Simulation summary

Compound	Functional	Remark	Result
the reaction CH3NH2* → CH3NH* + H* on Ru(10-11)	harmonic transition-state theory on optB88-vdW//rev-vdW-DF2	the same calculation in rev-vdW-DF2 missed its lab check on barriers	log10 of the forward rate constant in s⁻¹ (200 °C) 4.3; log10 of the forward rate constant in s⁻¹ (300 °C) 5.7; log10 of the forward rate constant in s⁻¹ (400 °C) 6.7; log10 of the backward rate constant in s⁻¹ (300 °C, per site at unit coverages) 1.7; log10 of the reaction probability per collision from the gas (300 °C) 0.0
Si(CH<sub>3</sub>)<sub>2</sub>(OH)* → Si(CH<sub>3</sub>)<sub>2</sub>* + OH* on Mo(110)	harmonic transition-state theory on r²SCAN+rVV10//rev-vdW-DF2	the same calculation in rev-vdW-DF2 missed its lab check on barriers	log10 of the forward rate constant in s⁻¹ (200 °C) 8.2; log10 of the forward rate constant in s⁻¹ (300 °C) 9.1; log10 of the forward rate constant in s⁻¹ (400 °C) 9.8; log10 of the backward rate constant in s⁻¹ (300 °C, per site at unit coverages) 6.6
the reaction Al(CH3CH(CH2)CH3)2F* → Al(CH3CH(CH2)CH3)2* + F* on Al/Ni-terminated NiAl(110)	harmonic transition-state theory on rev-vdW-DF2	this method missed its lab check on barriers; no saddle was found on the path	log10 of the forward rate constant in s⁻¹ (200 °C) 7.5; log10 of the forward rate constant in s⁻¹ (300 °C) 8.8; log10 of the forward rate constant in s⁻¹ (400 °C) 9.7; log10 of the reaction probability per collision from the gas (300 °C) 0.0
cleavage of CH<sub>3</sub>OH* into CH<sub>3</sub>* and OH* on δ-Ni<sub>2</sub>Si(100) terminated by Ni (axis convention b < a < c)	harmonic transition-state theory on rev-vdW-DF2	this method missed its lab check on barriers	log10 of the forward rate constant in s⁻¹ (200 °C) -0.9; log10 of the forward rate constant in s⁻¹ (300 °C) 1.4; log10 of the forward rate constant in s⁻¹ (400 °C) 3.0; log10 of the backward rate constant in s⁻¹ (300 °C, per site at unit coverages) -4.6; log10 of the reaction probability per collision from the gas (300 °C) -7.8
cyclo[CCCHCHCHCH](ads) + O(ads) → cyclo[CCCCHCHCH](ads) + OH(ads) on Rh(211)	harmonic transition-state theory on rev-vdW-DF2	this method missed its lab check on barriers	log10 of the forward rate constant in s⁻¹ (200 °C, per site at unit coverages) -2.4; log10 of the forward rate constant in s⁻¹ (300 °C, per site at unit coverages) 0.4; log10 of the forward rate constant in s⁻¹ (400 °C, per site at unit coverages) 2.4; log10 of the backward rate constant in s⁻¹ (300 °C, per site at unit coverages) 1.2
H<sub>2</sub>(ads) → 2 H(ads) on mixed-terminated (N/Ti) TiN(100)	harmonic transition-state theory on RPBE//rev-vdW-DF2	-	log10 of the forward rate constant in s⁻¹ (200 °C) 2.1; log10 of the forward rate constant in s⁻¹ (300 °C) 3.7; log10 of the forward rate constant in s⁻¹ (400 °C) 4.8; log10 of the backward rate constant in s⁻¹ (300 °C, per site at unit coverages) 8.9; log10 of the reaction probability per collision from the gas (300 °C) -11.2
H transfer from adsorbed CH<sub>2</sub>OH to the Mo/Si-terminated tetragonal MoSi<sub>2</sub>(110) surface to give HCHO* and H*	harmonic transition-state theory on r²SCAN+rVV10//rev-vdW-DF2	the same calculation in rev-vdW-DF2 missed its lab check on barriers	log10 of the forward rate constant in s⁻¹ (200 °C) 7.2; log10 of the forward rate constant in s⁻¹ (300 °C) 8.2; log10 of the forward rate constant in s⁻¹ (400 °C) 8.9; log10 of the backward rate constant in s⁻¹ (300 °C, per site at unit coverages) -1.5
isomerization of cyclic C(C)CCHCHCH(ads) to CCHCHCHCC(ads) over Al/Sc-terminated Al<sub>3</sub>Sc (111)	harmonic transition-state theory on rev-vdW-DF2	this method missed its lab check on barriers	log10 of the forward rate constant in s⁻¹ (200 °C) 6.3; log10 of the forward rate constant in s⁻¹ (300 °C) 7.7; log10 of the forward rate constant in s⁻¹ (400 °C) 8.6; log10 of the backward rate constant in s⁻¹ (300 °C) 11.3
surface reaction SiClF<sub>3</sub>_ads → SiF<sub>3</sub>_ads + Cl_ads on CoSi(100), Co/Si termination	harmonic transition-state theory on rev-vdW-DF2	this method missed its lab check on barriers; DFT didn't follow the whole path	log10 of the forward rate constant in s⁻¹ (200 °C) 7.9; log10 of the forward rate constant in s⁻¹ (300 °C) 8.6; log10 of the forward rate constant in s⁻¹ (400 °C) 9.1; log10 of the backward rate constant in s⁻¹ (300 °C, per site at unit coverages) -0.2; log10 of the reaction probability per collision from the gas (300 °C) -4.1
the reaction Rh(CH3)(CO)2* → Rh(CO)2* + CH3* on Al/Rh-terminated RhAl(110)	harmonic transition-state theory on optB88-vdW//rev-vdW-DF2	the same calculation in rev-vdW-DF2 missed its lab check on barriers	log10 of the forward rate constant in s⁻¹ (200 °C) 7.2; log10 of the forward rate constant in s⁻¹ (300 °C) 8.1; log10 of the forward rate constant in s⁻¹ (400 °C) 8.7; log10 of the backward rate constant in s⁻¹ (300 °C, per site at unit coverages) 5.5
CH<sub>2</sub>C_ad → CHC_ad + H_ad on IrSi (011) (Si-terminated, axes b < a < c)	harmonic transition-state theory on RPBE//rev-vdW-DF2	-	log10 of the forward rate constant in s⁻¹ (200 °C) 1.1; log10 of the forward rate constant in s⁻¹ (300 °C) 3.2; log10 of the forward rate constant in s⁻¹ (400 °C) 4.7; log10 of the backward rate constant in s⁻¹ (300 °C, per site at unit coverages) 7.0
*CCHCH<sub>2</sub>CCCHCHC + *O → *CCHCHCCCH<sub>2</sub>CC + *OH on Ir(211)	harmonic transition-state theory on r²SCAN+rVV10//rev-vdW-DF2	the same calculation in rev-vdW-DF2 missed its lab check on barriers	log10 of the forward rate constant in s⁻¹ (200 °C, per site at unit coverages) -7.3; log10 of the forward rate constant in s⁻¹ (300 °C, per site at unit coverages) -3.7; log10 of the forward rate constant in s⁻¹ (400 °C, per site at unit coverages) -1.2; log10 of the backward rate constant in s⁻¹ (300 °C, per site at unit coverages) -0.7